DFT results

| Crystal | Space group | Case | Theory | Remark | Result |
|---|---|---|---|---|---|
| GeSi11 | Cm | - | hybrid DFT (HSE06) | - | computed widest gap in the density of states around EF 1.130 eV; computed occupied-unoccupied gap 1.130 eV |
| Mg2GeSiN4 | Pc | - | DFT (PBEsol) | - | average nearest-neighbor distance around Ge (CN = 4) 1.864 Å |
| RbH2CdOI3 | Cc | substitutional N impurity at the O site (NO), 1 in 4 | DFT (PBEsol) | - | unit-cell parameter a 10.75 Å; lattice parameter b 10.23 Å; length of lattice vector c 8.624 Å; average distance from the dopant site to its 2 nearest neighbors 1.040 Å; change in cell volume per atom -0.670 % |
| TiIn(11-20) surface | P-6m2 | 7.7 Å film | DFT (PBE) | - | magnetization M 0.25 μB per atom |
| BiCrS2Br2 | Pmm2 | 2D form, 2 layers | rev-vdW-DF2 | doubtful | electron work function 6.32 eV |
| rutile GeO2(100) surface | - | 8.9 Å film | DFT (PBEsol) | - | electron affinity (EA) 6.18 eV |
| V2AlC MAX phase | - | neutral antisite Al on the vanadium sublattice (Al_V), 32-atom cell, from the pure elements | PET-OMAD-S (machine-learned potential) | - | energy of formation 1.53 eV |
| Ta2NbN3 | P-62m | (10-10) surface, 18.0 Å film | optB88-vdW | - | average DOS within approximately ±0.2 eV of the Fermi level 0.317 states/eV per atom |
| Cd2PCl | P3m1 | sheet, 1 layer | PBE+D3(BJ) | - | heat of formation -0.26 eV atom⁻¹ |
| ordered GaP0.2As0.8 | R3m | - | DFT (PBEsol) | - | conduction-band effective mass 0.04 m_0 |
| Mg3STe2(11-20) surface | P3m1 | 10.9 Å film | DFT (r2SCAN) | - | computed minimum direct band gap 2.886 eV |
| Si6GeC5 | Cm | - | DFT (PBEsol) | doubtful: the gap is so narrow that the bands may be crossed or inverted | computed E_gap 0.08 eV |
| zinc-blende GaBi(110) surface | F-43m | 4.5 Å film | DFT (PBEsol) | - | average nearest-neighbor distance 2.707 Å; film thickness t from the outermost nuclear positions 2.874 Å; shortest interatomic distance 2.707 Å |
| BAl3Sb2As2 | Amm2 | - | DFT (PBEsol) | - | computed E_gap 0.00 eV |
| TiSnSi8C10 | Pm | - | DFT-LDA | - | average nearest-neighbor distance around Sn (CN = 4) 2.112 Å; average nearest-neighbor distance around Ti (CN = 4) 1.997 Å |
| ordered Sn0.75Ge0.25O2 | Cmmm | - | DFT (PBEsol) | - | unit-cell parameter a 6.603 Å; lattice parameter b 6.632 Å; length of lattice vector c 6.262 Å |